Calculated properties

DFT-r2SCAN predicts that FeNiSb4 (P2/m) has a mean Bader basin volume (Fe) of 13.2 Å³, a mean Bader basin volume (Ni) of 13.8 Å³ and a mean Bader basin volume (Sb) of 24.4 Å³.
DFT-r2SCAN predicts that SrAg11Zn (C2/m) has a mean Bader basin volume (Sr) of 19.2 Å³, a mean Bader basin volume (Ag) of 19.4 Å³ and a mean Bader basin volume (Zn) of 14.4 Å³.
r²SCAN+rVV10 predicts that La8SbAs3Te4 (R-3m) has a mean Bader basin volume (La) of 24.1 Å³, a mean Bader basin volume (Sb) of 42.1 Å³, a mean Bader basin volume (As) of 36.4 Å³ and a mean Bader basin volume (Te) of 43.0 Å³.
DFT-r2SCAN gives La4Pt3Te (P63/mmc) a mean Bader basin volume (La) of 22.6 Å³, a mean Bader basin volume (Pt) of 33.6 Å³ and a mean Bader basin volume (Te) of 43.0 Å³.
r²SCAN+rVV10 gives C14H13O5P (P-1) a mean Bader basin volume (C) of 10.4 Å³, a mean Bader basin volume (H) of 5.4 Å³, a mean Bader basin volume (P) of 3.5 Å³ and a mean Bader basin volume (O) of 17.6 Å³.
r²SCAN+rVV10 gives Rb2AgSb (Cmcm) a mean Bader basin volume (Rb) of 31.3 Å³, a mean Bader basin volume (Ag) of 34.4 Å³ and a mean Bader basin volume (Sb) of 50.3 Å³.
DFT-r2SCAN gives Pd9Cu3B5 (P-62m) a mean Bader basin volume (Pd) of 14.8 Å³, a mean Bader basin volume (Cu) of 11.4 Å³ and a mean Bader basin volume (B) of 7.2 Å³.
r²SCAN+U predicts that Cu2UO2(AsO4)2 (C2/m) has a mean Bader basin volume (Cu) of 10.3 Å³, a mean Bader basin volume (U) of 14.9 Å³, a mean Bader basin volume (As) of 7.9 Å³ and a mean Bader basin volume (O) of 15.8 Å³.